DFT results

r2SCAN+rVV10 gives the band of the torsion of OH bonded to Si (one mode per cell) at the reacting site after the step Hf-O-H* + ZnEt2 → Hf-O-ZnEt* + C2H6 (earlier: HfCl4 binds at O-H and loses Cl as HCl, then H2O replaces the grafted group's Cl with OH, releasing HCl (three times)) on α-cristobalite SiO2(101) with 4.9 single silanols per nm² (1.6 nm² cell) (remark: not checked against measurements; the product may have lower forms) an absolute IR intensity A per cell (E-field perpendicular to the surface) of 32 km/mol. HSE06 predicts that the point defect Cr_Ti in anatase (titania) (charge 0, spin 1, about C2v symmetry, nucleus: Ti with 6 O at 1.94 to 1.98 Å, 3.75 Å from the atom with the most spin, mean of 2 alike) (remark: hardly checked against measurements for such a metal) has a ⁴⁷Ti hyperfine matrix eigenvalue with the smallest absolute value of 0.60 MHz, an intermediate-magnitude principal value of the ⁴⁷Ti hyperfine tensor of 0.75 MHz, a principal value of A(⁴⁷Ti) with the largest magnitude of 0.88 MHz and a core-polarization (CP) term of the ⁴⁷Ti contact hyperfine interaction of 0.06 MHz. HSE06 gives a S_O-Cuᵢ pair in monoclinic hafnium dioxide (charge 0, spin 1/2, on the O site with 3 Hf at a mean 2.08 Å, about C1 symmetry, nucleus: S with 1 Cu at 2.20 Å and 3 Hf at 2.42 to 2.54 Å, part of the defect, 2.2 Å from the atom with the most spin) (remark: this charge is never the stable one) a ³³S quadrupolar coupling constant CQ of -11.5 MHz, an electric field gradient asymmetry parameter of 0.32, a Voronoi atomic spin population ρ of 0.006 electrons, a p-orbital spin population in the atom's PAW sphere of 0.001 electrons and an atomic d spin population ρd (PAW sphere) of 0.001 electrons. r2SCAN on HSE06 geometries predicts that Mn on Ga's site next to a vacancy of Ga in wurtzite GaN (P63mc) (charge -2, spin 3/2, about Cs symmetry, nucleus: Ga with 4 N at 1.92 to 1.96 Å, 3.17 Å from the atom with the most spin, mean of 2 alike) (remark: may be spin-contaminated; the isotropic part lacks core polarization; in a test radical the isotropic part was over 25% off the all-electron value) has a ⁶⁹Ga isotropic hyperfine coupling of 55.7 MHz and a ⁶⁹Ga anisotropic hyperfine parameter b (A∥ = a + 2b) of 2.64 MHz. r2SCAN predicts that Ru (Fm-3m) (in uniaxial strain normal to (100), lateral lattice held) (remark: run without spin, though a magnetic state lies lower at the highest stress; past the first instability in r2SCAN) has a length of the most stretched Ru–Ru bond at 9% tensile strain of 2.799 angstrom, a length of the most stretched Ru–Ru bond at 12% tensile strain of 2.841 angstrom, a length of the most stretched Ru–Ru bond at 15% tensile strain of 2.884 angstrom, a length of the most stretched Ru–Ru bond at 18% tensile strain of 2.927 angstrom, a length of the most stretched Ru–Ru bond at 21% tensile strain of 2.971 angstrom and a length of the most stretched Ru–Ru bond at 24% tensile strain of 3.015 angstrom. HSE06 predicts that V_N near the a-Al₂O₃/a-Si₃N₄ interface (distance to interface 2 = 5.2 Å, in a-Si₃N₄, Si coordination number 3) (remark: one site in one model; this method missed its lab check) has a Fermi-contact term A_iso for Si-29, atom of highest spin density, q = +2 of -520.0 MHz. r2SCAN gives a Ga atom (bonded to 4 O; 3.75 Å from the defect) at an O vacancy (charge 0; the missing O was bonded to 3 Ga; nearest metals Ga at 1.5 Å, Ga at 2.0 Å, Ga at 2.1 Å, In at 3.5 Å and Ga at 3.7 Å) in In-Ga-O in the amorphous phase (In:Ga at. ratio 1:5) (remark: such values missed their lab check; a learned potential made the glass) a ⁷¹Ga C_Q of 25.3 MHz and a quadrupolar asymmetry parameter ηQ of 0.73. rev-vdW-DF2 gives NH₃* → NH₂* + H* on Rh(111) already carrying 9.9 × 10¹⁴ CO/cm² (1.01 nm² surface supercell) a TS N···H distance (bond cleavage) of 1.74 angstrom, an abs(ν_imag) at the TS, rigid slab of 880 1/cm, a transition-state net Bader charge of the adsorbate of -0.04 e and a zero-point energy correction to the forward activation energy of -0.29 eV.